DFT results

Crystal & Symmetry & System & Theory & Remark & Result \\
\hline
Cu3AgMo2Te8 & F222 & - & r2SCAN+rVV10 & doubtful: the gap is so narrow that the bands may be inverted & me* 1.41 m_e \\
TaNbCu2Al2 & Amm2 & neutral Nb-on-Al antisite (next to 2 Al, 4 Cu, 3 Nb and 3 Ta), 36-atom cell, from the pure elements & r2SCAN+SOC & doubtful: it includes the strain energy of another functional's geometry & formation enthalpy 1.65 eV \\
In3GaP3Sb & Amm2 & (010) surface, 20.9 Å film & HSE & - & surface energy per unit area 0.72 J m⁻² \\
ordered LuCuCoAs0.5P1.5 & C2 & - & SevenNet-l3i5 (machine-learned potential) & - & arithmetic mean of the Voigt and Reuss shear moduli 38.68 GPa; Hill-averaged Young's modulus 105.5 GPa; Γ-point frequency of the computational cell's topmost phonon branch 386.2 cm⁻¹; mixing enthalpy with respect to I-4m2 LuCuCoP2 and I-4m2 LuCuCoAs2 0.696 meV per atom; Poisson's ratio (Voigt–Reuss–Hill average) 0.364; polycrystalline P-wave velocity 4.556 km/s \\
Ga4Al3P2As5 & R3m & In-on-Ga substitution (site 3 of 4), 1/12 substitution & GGA-PBEsol & doubtful: it relaxed to a cell whose proportions differ from the given one's by over 8% & substitution energy 0.45 eV \\
MnPt4Pd3 & I4/mmm & neutral antisite Pt on the Mn sublattice, vs. pure elements, 32 atoms/cell & PET-OMat-S (machine-learned potential) & - & formation enthalpy 1.20 eV \\
Ta3NbV6Si6 & Amm2 & - & r2SCAN+SOC & - & density of states within about 0.4 eV of the Fermi energy 0.610 states/eV per atom \\
L21 ScCu2Ga(110) slab & - & thickness t = 4.3 Å & r²SCAN & - & density of states within about 0.2 eV of the Fermi energy 0.452 states/eV per atom \\
Ir2Co2PtAl5 & P-1 & Pb-on-Al substitution (next to 6 Al, 3 Co, 4 Ir and 1 Pt), 1/15 substitution & r2SCAN+SOC & - & density of states within about 0.4 eV of the Fermi energy 0.332 states/eV per atom \\
Rh7In3(110) slab & C2/m & thickness t = 7.7 Å & rMS-RPBEl & - & density of states within about 0.2 eV of the Fermi energy 0.992 states/eV per atom \\
VNi2Te3 & P21/m & isolated sheet, 2 layers thick & LDA & - & electron work function 4.84 eV \\
Y2Pd6B & P4/mmm & - & HISS & - & density of states within about 0.4 eV of the Fermi energy 0.275 states/eV per atom \\
EuVO4 & - & (001) film, about 11 Å thick, with S for the outermost O & r²SCAN & - & density of states within about 0.2 eV of the Fermi energy 0.483 states/eV per atom; spin polarization ratio near the Fermi energy 85.34 %; maximum atom-resolved spin moment 6.471 μB \\
MnCoPtGa & F-43m & - & r²SCAN & - & density of states within about 0.2 eV of the Fermi energy 0.237 states/eV per atom; mean carrier speed at the Fermi energy 7.709 10⁵ m/s; spin polarization ratio near the Fermi energy 52.20 %; maximum atom-resolved spin moment 3.612 μB \\
TaNi6Zn & P4/mmm & W-on-Ta substitution, 1/4 substitution & MS-PBEl & doubtful: it includes the strain energy of another functional's geometry & substitution energy 0.99 eV \\
Cs2RuCl2Br4 & I4/mmm & neutral antisite Cl on the Br sublattice, cell size N_atoms = 36 & MS1 & - & calculated widest band gap in the vicinity of the Fermi level 1.017 eV; calculated energy gap between occupied and unoccupied states 0.454 eV \\